formula, space group, theory, mean distance from In to its 5 nearest neighbours [Å], mean distance from Al to its 5 nearest neighbours [Å]
monoclinic ordered Al0.75In0.25Se2, "Cm, monoclinic", r2SCAN+D3(BJ), 2.678, 2.546